DFT results

Ta3Nb2VAs3P3 (C2) by PBEsol => shear modulus (Hill average) 108.2 GPa, Young's modulus (Hill average) 273.4 GPa, Poisson's ratio (Hill average) 0.263
Nb3W6Ta2Mo (Immm) by PET-OMat-S (machine-learned potential) => shear modulus (Hill average) 78.81 GPa, Young's modulus (Hill average) 213.1 GPa, highest zone-centre vibration of the computed cell 254.7 cm⁻¹, energy of mixing from NbW2Mo and NbW2Ta in the Immm structure -3.042 meV/atom, Poisson's ratio (Hill average) 0.352, longitudinal speed of sound in a polycrystal 4.787 km/s
TiTa6Nb2 (P-3m1) by MACE-MPA-0 (machine-learned potential) => shear modulus (Hill average) 24.89 GPa, Young's modulus (Hill average) 71.22 GPa, elastic constant C11 203.0 GPa, elastic constant C12 156.2 GPa, elastic constant C13 156.7 GPa, elastic constant C33 200.5 GPa
NbPt3 (I4/mmm) by MACE-MPA-0 (machine-learned potential) => shear modulus (Hill average) 114.7 GPa, Young's modulus (Hill average) 302.0 GPa, elastic constant C11 383.3 GPa, elastic constant C12 228.9 GPa, elastic constant C13 213.7 GPa, elastic constant C33 389.4 GPa
Ti2Cr2C3 (C2/m) by SevenNet-0 (machine-learned potential) => shear modulus (Hill average) 86.37 GPa, Young's modulus (Hill average) 219.9 GPa, Poisson's ratio (Hill average) 0.273, longitudinal speed of sound in a polycrystal 7.277 km/s, transverse speed of sound in a polycrystal 4.065 km/s, elastic Debye temperature 611.4 K
Ga7P3As2Sb2 (Cm) by PBEsol => shear modulus (Hill average) 42.33 GPa, Young's modulus (Hill average) 105.3 GPa, Poisson's ratio (Hill average) 0.244, Vickers hardness (empirical estimate) 6.392 GPa
Cd4SnS5 (I4/mmm) by MACE-MPA-0 (machine-learned potential) => shear modulus (Hill average) 26.54 GPa, Young's modulus (Hill average) 69.99 GPa, elastic constant C11 98.02 GPa, elastic constant C12 49.30 GPa, elastic constant C13 45.22 GPa, elastic constant C33 102.5 GPa
Mg4Rh8Al3Si (Pm-3m) by MACE-MPA-0 (machine-learned potential) => shear modulus (Hill average) 89.17 GPa, Young's modulus (Hill average) 226.1 GPa, highest zone-centre vibration of the computed cell 350.9 cm⁻¹, energy of mixing from MgRh2Si and MgRh2Al in the Fm-3m structure -11.06 meV/atom, Poisson's ratio (Hill average) 0.268, longitudinal speed of sound in a polycrystal 6.092 km/s
TaNbSn4 (I422) by PET-OMat-S (machine-learned potential) => shear modulus (Hill average) 46.96 GPa, Young's modulus (Hill average) 119.5 GPa, energy of mixing from TaSn2 and NbSn2 in the I4/mcm structure 2.440 meV/atom, Poisson's ratio (Hill average) 0.272, longitudinal speed of sound in a polycrystal 4.071 km/s, transverse speed of sound in a polycrystal 2.279 km/s
PbSn5Te6 (C2/m) by PET-OMat-S (machine-learned potential) => shear modulus (Hill average) 20.19 GPa, Young's modulus (Hill average) 51.36 GPa, Poisson's ratio (Hill average) 0.272, longitudinal speed of sound in a polycrystal 3.147 km/s, transverse speed of sound in a polycrystal 1.761 km/s, elastic Debye temperature 181.4 K
Hg3Zn3Se2S2Te2 (Cm) by PET-OMat-S (machine-learned potential) => shear modulus (Hill average) 18.12 GPa, Young's modulus (Hill average) 48.01 GPa, highest zone-centre vibration of the computed cell 273.1 cm⁻¹, energy of mixing from Hg3Zn3Se4Te2 and Hg3Zn3S4Te2 in the Cm structure -5.984 meV/atom, Poisson's ratio (Hill average) 0.325, longitudinal speed of sound in a polycrystal 3.317 km/s
Ga2Al5Sb7 (R3m) by PET-OMat-S (machine-learned potential) => shear modulus (Hill average) 28.21 GPa, Young's modulus (Hill average) 70.77 GPa, elastic constant C11 90.54 GPa, elastic constant C12 29.52 GPa, elastic constant C13 23.91 GPa, elastic constant C33 96.37 GPa